[r2SCAN meta-GGA] α-gallium nitride, Fe_i center, charge state +3, 5 unpaired electrons: distance from Fe to N (the 4th to 6th nearest N) = 2.57 Å, stretching force constant between Fe and N (the 4th to 6th nearest N) = -0.9 eV/Å²
[HSE06 hybrid DFT] V_Si–H complex near the interface of Si4O5N2 on Si(001), at a depth of 1.0 Å in the Si from interface 1 (remark: one site in one model; the defect moves or rebonds away from this site; not checked against measurements): binding energy (positive if bound) relative to a free H atom (charge 0 before and after) = 3.19 eV, binding energy (positive if bound) relative to a free H atom (Fermi level at the CBM of Si) = 3.32 eV
[GGA-PBEsol] hydroxylated α-cristobalite SiO2(101) (single silanols, 4.9 OH/nm²), band of the bend of OH bonded to Si (mixed with the Si-O stretch of OH bonded to Si; motion of the slab's own bonds; the lower in wavenumber of 2 such; one mode per cell) at the reacting site before the step O-MoCl4* + H2O → O-MoCl3(OH)* + HCl (earlier: MoCl5 binds at O-H and loses Cl as HCl), 1.6 nm² per periodic cell (remark: not checked against measurements): infrared intensity (per cell, field normal to the surface) = 2.0 km/mol
[r2SCAN ΔSCF on r2SCAN+rVV10 geometries] bare (10-10) facet of hexagonal wurtzite ZnO, surface Zn atom (bonded to 3 O, and to Cl of the adsorbate; 0.2 Å below the adsorbate-free surface's top heavy atom; one of 2 alike) beside reacted BCl3 (split into BCl2 (on O and Zn) and Cl (on Zn)), at a coverage of 0.75/nm² (remark: its lab check passed, but had no case like this; its calibration, in a metal, may not carry over; other products may be lower): core-level Zn 2p3/2 binding energy (from the vacuum level of the adsorbate-free surface, calibrated to one measured line) = 1026.78 eV
[PBEsol on HSE06 geometries] monoclinic zirconium dioxide, Ba_Zr center, charge -1, spin 1/2, about C1 symmetry, nucleus: Zr with 7 O at 2.01 to 2.74 Å, 2.74 Å from the atom with the most spin (remark: this charge is never the stable one; the isotropic part is numerically unsure by about 3 MHz; the isotropic part lacks core polarization): isotropic ⁹¹Zr hyperfine coupling a = 7.67 MHz
[r2SCAN meta-GGA] gold (Au) (space group Fm-3m, no. 225), Be_Au center (remark: the same calculation in PBEsol missed its lab check): relaxation volume = -4.3 Å³, slope of the formation energy with tensile biaxial strain in the (111) plane = 22 meV/%, slope of the formation energy with tensile strain under uniaxial stress along [100] (minimum over orientations) = -15 meV/%, slope of the formation energy with tensile strain under uniaxial stress along [100] (maximum over orientations) = 12 meV/%
[PBEsol ΔSCF on r2SCAN+rVV10 geometries] Si(100)-(2×1), with one OH and one H on each dimer, and every OH on the same side of the row, N atom (in a molecule with no bond to the surface; bonded to C and N; accepting an H bond from O) of intact adsorbed 1,2,4-triazole, coverage 0.85 per nm² (remark: not checked against measurements; the surface is metastable, as it has a lower form): core-level N 1s binding-energy shift (relative to N bonded to C and N in gaseous triazole) = -1.17 eV
[harmonic transition-state theory on rev-vdW-DF2] reaction MoCpCl2* → MoCpCl* + Cl* on Mo(110) (remark: this method missed its lab check on barriers; an adsorbate's ring lies on the surface, and has nearly left its metal; the saddle has no imaginary mode on a rigid slab; the saddle is mainly another motion than the bond's breaking): log10 of the backward rate constant in s⁻¹ (300 °C, per site at unit coverages) = 3.5
[r2SCAN + T-matrix and Boltzmann transport] bixbyite In2O3 (space group Ia-3), Co on In's site, S6-symmetric In site, charge +1, 1 unpaired electron, no free-carrier scattering (remark: this method missed its lab check on dopants that give free carriers; the defect's scattering is probably a little low; leaves out scattering by the defect's spin or reorientation; the change in the bonds probably reaches beyond the atoms calculated): lattice thermal conductivity at 300 K (1e17 defects/cm³) = 13.4 W/(m K), lattice thermal conductivity at 300 K (1e18 defects/cm³) = 13.4 W/(m K), lattice thermal conductivity at 300 K (1e19 defects/cm³) = 13.3 W/(m K), lattice thermal conductivity at 300 K (1e20 defects/cm³) = 12.6 W/(m K), lattice thermal conductivity at 300 K (1e21 defects/cm³) = 9.42 W/(m K)
[TASK on r2SCAN geometries] c-SrTiO3:W (Pm-3m) with W_Ti on 6.25% of Ti sites, 1.0×10²¹ cm⁻³, neutral dopants in a periodic supercell, undoped r2SCAN lattice parameters, without SOC (remark: not checked against measurements): Fermi level above the conduction band edge (undoped host with as many electrons in rigid bands) = 0.203 eV, density of states at the Fermi level (undoped host with as many electrons in rigid bands) = 1.7e+22 per eV per cm³
[r2SCAN+rVV10] monoclinic HfO2(001) bearing 7.6 bridging OH per nm² (hydroxylated), reaction O-H* + O-BCl2* → (O)2BCl* + HCl (later ligand exchange; following O-H* + BCl3 → O-BCl2* + HCl; the grafted B is bonded to two O of the surface), A_cell = 1.06 nm² (remark: the initial surface has a lower form): zero-point correction to the reaction energy (to the separated products) = -0.13 eV
[rev-vdW-DF2] reaction Rh(C2H4)2(acac)* → Rh(CH3C(O)CHC(CH2)O)(C2H4)2* + H* on Rh(211) precovered with 7.9 O per nm², 1.78 nm² cell, acac: acetylacetonate (remark: this method missed its lab check on clean surfaces' barriers; the surface itself rearranges; any barrier to entering the layer is left out): energy of the transition state relative to the gas-phase reactant = -0.13 eV
[HSE06 hybrid DFT] H_i in a-In-Sn-O (In:Sn = 5:1), mean across 3 OH sites, each with 1 In and 1 Sn next to its O, Fermi level at the bottom of the conduction band, with respect to ½H2 (remark: a learned potential made the glass; not checked against measurements): formation energy (charge +1) = -1.31 eV
[transition-state theory on RPBE with PBEsol's prefactor] lone palladium adatom at a close-packed Pd(100) step (remark: the same calculation in r2SCAN+rVV10 missed its lab check on barriers; the slab's magnetism may be an artefact): rate per path of hopping along the step's foot (25 °C) = 410000 s⁻¹, rate per path of hopping along the step's foot (100 °C) = 1e+07 s⁻¹, rate per path of hopping along the step's foot (250 °C) = 3.9e+08 s⁻¹, rate per path of hopping along the step's foot (400 °C) = 3e+09 s⁻¹
[ωB97X-D3(BJ)] the gas-phase ligand exchange Sc(Me-amd)Cp2 + AlH3 → ScHCp2 + AlH2(Me-amd), Me-amd: N,N'-dimethylacetamidinate: reaction entropy at 298 K and 1 bar = 20.3 J/(mol K), zero-point contribution to the reaction enthalpy = 4.5 kJ/mol
[binary-encounter-Bethe (BEB) theory on G0W0 levels//ωB97X-D3(BJ)] gaseous GaMe(tBu), name: (tert-butyl)(methyl)gallium (remark: not checked against measurements): total electron-impact ionization cross section at 50 eV = 18.2 Å², total electron-impact ionization cross section at 70 eV = 19.0 Å², total electron-impact ionization cross section at 100 eV = 18.3 Å², total electron-impact ionization cross section at 200 eV = 14.5 Å², total electron-impact ionization cross section at 500 eV = 8.62 Å², total electron-impact ionization cross section at 1000 eV = 5.31 Å²
[PBEsol on r2SCAN geometries] molybdenum phosphide (MoP) (space group P-6m2, no. 187), Bi impurity, rich limits from the elemental reference phases or the onset of spontaneous vacancy formation, neglecting secondary compound phases (remark: the same calculation in r2SCAN missed its lab check; this route is in doubt): equilibrium activation energy of diffusion by Mo vacancies, from its most stable site (Mo-rich) = 8.92 eV, equilibrium activation energy of diffusion by Mo vacancies, from its most stable site (P-rich) = 4.54 eV
[optB88-vdW//rev-vdW-DF2] reaction Al(N(CH3)2)I2* → AlI2* + N(CH3)2* on Al/Cu-terminated θ-CuAl2(101) (remark: the same calculation in rev-vdW-DF2 missed its lab check): activation barrier from the adsorbed reactant = 0.62 eV, energy of the transition state relative to the gas-phase reactant = -1.76 eV
[PBEsol + Kubo-Greenwood] aluminum (Al) (space group Fm-3m, no. 225), random distribution of Hf on the Al sublattice, defect-to-lattice-site ratio 2.9:100, frozen ions, orientationally averaged: residual resistivity = 13.1 μΩ cm, residual resistivity per defect concentration = 4.5 μΩ cm per % of sites
[rev-vdW-DF2] solid Fe(hfac)2(thf)2, molecular crystal (Pna21, 8 f.u. per primitive cell): mean Fe-O bond length = 2.054 Å, shortest intermolecular O-H contact = 2.40 Å, shortest intermolecular F-H contact = 2.40 Å, shortest intermolecular H-H contact = 2.18 Å, shortest intermolecular Fe-F contact = 4.19 Å
[harmonic transition-state theory on RPBE//rev-vdW-DF2] reaction Si2H6* → 2 SiH3* on Ni-terminated δ-Ni2Si(100) (axes b < a < c) precovered with 5.7 CO per nm², slab cell with a surface area of 1.05 nm² (remark: an adsorbate has partly split; it may split as it lands; the layer rearranges into a higher form than its reference, and a lower one may exist): log10 of the forward rate constant in s⁻¹ (200 °C) = 8.8, log10 of the forward rate constant in s⁻¹ (300 °C) = 9.5, log10 of the forward rate constant in s⁻¹ (400 °C) = 10.0
[RPBE//rev-vdW-DF2] SiH2Br on Si-terminated HfSi(210) (b < c < a setting) (remark: the same calculation in rev-vdW-DF2 missed its lab check): formation energy (against SiH4(g), HBr(g) and H2(g)) = -1.37 eV
[RPBE + harmonic transition-state theory on rescaled rev-vdW-DF2 geometries and vibrations] inward migration of O at Si-terminated C49-TiSi2(021), axes a < c < b, the most weakly bound atom of an adsorbed layer of 4.9 O atoms/nm² (4 per cell), with the others left on the surface, from its most stable site on the surface to that up to 2.37 Å deep (remark: not checked against measurements; the real surface would probably be partly covered by its own adatoms): log10 of the rate constant in s⁻¹ (200 °C) = -9.8, log10 of the rate constant in s⁻¹ (300 °C) = -5.8, log10 of the rate constant in s⁻¹ (400 °C) = -3.0
[GGA-PBEsol] zinc telluride (ZnTe) (space group F-43m, no. 216), tensile axis ∥ [100], all other σ_ij = 0: true tensile stress (at 1% tensile strain) = 0.44 GPa, true tensile stress (at 2.5% tensile strain) = 1.12 GPa, true tensile stress (at 5% tensile strain) = 2.32 GPa, true tensile stress (at 7.5% tensile strain) = 3.60 GPa, true tensile stress (at 10% tensile strain) = 4.93 GPa, true tensile stress (at 12.5% tensile strain) = 6.26 GPa